Simulation summary

Crystal	Space group	Case	Theory	Largest spin moment on one atom [μB]
trigonal ZnNiCaF<sub>6</sub>	P-31c	-	r2SCAN meta-GGA	1.770
cubic FeK<sub>3</sub>F<sub>6</sub>	Fm-3m	-	DFT-LDA	4.279
orthorhombic VTi<sub>2</sub>HfO<sub>8</sub>	Cmm2	-	revPBE	0.934
AlBiFe2O6	R3	keeping the TiBiFe2O6 lattice	PBE+U	4.128